First-principles data

[rigid-ion Morse (force field)] monoclinic zinc metasilicate (No. 12) (remark: doubtful: it relaxed to a cell whose proportions differ from the given one's by over 8%): lowest zone-centre optic mode frequency (negative when imaginary) = 101.5 1/cm